{"compound": "substitutional Cr on the Al site at the Σ3 (111)[11̄0] symmetric tilt grain boundary of CsCl-type RhAl", "system": "optimal segregation site, A = 0.61 nm² per solute atom", "method": "DFT-r2SCAN", "shortest Cr-Rh distance from the solute [Å]": 2.60, "shortest Cr-Al distance from the solute [Å]": 2.81, "Hirshfeld magnetic moment of the Cr solute [μB]": 3.16, "Voronoi volume of the Cr solute [Å³]": 13.6}